Computed values

Rb3NdBi2Se6 (#12) / r2SCAN+rVV10 / field gradient Vzz (Bi): -2.47 ×10²¹ V/m² / field gradient's asymmetry (Bi): 0.10 / quadrupole coupling size (Bi): 25.2 MHz / highest NQR line (Bi): 4.20 MHz
YZr6Sn4 (#166) / r²SCAN / field gradient Vzz (Y): -6.33 ×10²¹ V/m² / field gradient's asymmetry (Y): 0.00 / field gradient Vzz (Zr): -3.20 ×10²¹ V/m² / field gradient's asymmetry (Zr): 0.32 / quadrupole coupling size (Zr): 13.6 MHz / highest NQR line (Zr): 4.00 MHz
BaScIn (#129) / r²SCAN / field gradient Vzz (Ba): 1.63 ×10²¹ V/m² / field gradient's asymmetry (Ba): 0.00 / quadrupole coupling size (Ba): 9.28 MHz / highest NQR line (Ba): 4.64 MHz / field gradient Vzz (Sc): 2.30 ×10²¹ V/m² / field gradient's asymmetry (Sc): 0.00
Sc2ZnS (#63) / r²SCAN / field gradient Vzz (Zn): -4.07 ×10²¹ V/m² / field gradient's asymmetry (Zn): 0.59 / quadrupole coupling size (Zn): 12.0 MHz / highest NQR line (Zn): 3.40 MHz / field gradient Vzz (S): -2.47 ×10²¹ V/m² / field gradient's asymmetry (S): 0.40
Cd3O2(SO4) (#2) / r²SCAN / field gradient Vzz (S): 0.54 ×10²¹ V/m² / field gradient's asymmetry (S): 0.93 / quadrupole coupling size (S): 0.902 MHz / highest NQR line (S): 0.512 MHz
Sc6FeRu5 (#71) / r²SCAN / field gradient Vzz (Fe): 8.13 ×10²¹ V/m² / field gradient's asymmetry (Fe): 0.01
YIrAs (P-62m) / r²SCAN / field gradient Vzz (Y): 3.31 ×10²¹ V/m² / field gradient's asymmetry (Y): 0.22
La2Si4CN6 (Pnma) / r²SCAN / field gradient Vzz (C): -0.27 ×10²¹ V/m² / field gradient's asymmetry (C): 0.85